HSE predicts that SrSnO3 [Imma] (at 2.5 GPa) has a distance from oxygen to the furthest atom in its first coordination sphere of 2.046 Å and a volume change of -1.468 %.
r²SCAN predicts that orthorhombic lanthanum titanium trioxide (-0.8% [001] uniaxial strain) has a distance from oxygen to the furthest atom in its first coordination sphere of 2.016 Å and an average Poisson strain of 0.292 %.
r²SCAN predicts that Cu2O [Imma] (-0.5% biaxial strain in the (010) plane) has a distance from oxygen to the furthest atom in its first coordination sphere of 1.873 Å and a strain along the (010) plane normal of 0.138 %.
r²SCAN predicts that Bi2 O6 Te1 [Aea2, orthorhombic] ((001) in-plane biaxial strain of -0.75%) has a distance from oxygen to the furthest atom in its first coordination sphere of 2.376 Å and a strain along the (001) plane normal of 0.370 %.
HSE predicts that bismuth oxysulfide (Bi₂O₂S) [Pnnm, orthorhombic] has a distance from oxygen to the furthest atom in its first coordination sphere of 2.432 Å.
GGA-PBEsol gives Ge1 Ni1 O2 [P1, triclinic] a distance from oxygen to the furthest atom in its first coordination sphere of 2.042 Å.
HSE predicts that lithium tantalate (LiTaO₃) [Pnma, orthorhombic] (at 3 GPa) has a distance from oxygen to the furthest atom in its first coordination sphere of 2.063 Å and a volume change of -5.008 %.
rVV10 predicts that C₆H₁₅N₃O₇ [P2₁, monoclinic] (at 1 GPa) has a distance from oxygen to the furthest atom in its first coordination sphere of 1.383 Å and a volume change of -4.420 %.
r²SCAN+D3(BJ) predicts that C₁₄H₁₄Cl₂N₂OZn [P1̄, triclinic] has a distance from oxygen to the furthest atom in its first coordination sphere of 1.437 Å.
r²SCAN gives Ca1 O4 Ti2 [Cmcm, orthorhombic] a distance from oxygen to the furthest atom in its first coordination sphere of 2.377 Å.
HSE gives anticotunnite lithium oxide a distance from oxygen to the furthest atom in its first coordination sphere of 2.063 Å.
r²SCAN gives Ba2 O8 Ru3 [C2/m, monoclinic] ((001) in-plane biaxial strain of -1.2%) a distance from oxygen to the furthest atom in its first coordination sphere of 2.109 Å and a strain along the (001) plane normal of 1.365 %.